Computed values

Q: What does r2SCAN+rVV10 give for La-substituted wurtzite GaN (25% cation-site substitution) (stress-free, one Ga36La12N48 SQS, homogeneous ferroelectric reversal along the path through the layered-hexagonal nonpolar reference) (remark: this method missed its lab check; real films switch at far lower fields)?
A: The intrinsic coercive field from the path's steepest slope (forward) is 34.6 MV/cm and the intrinsic coercive field from the path's steepest slope (backward) is 33.5 MV/cm.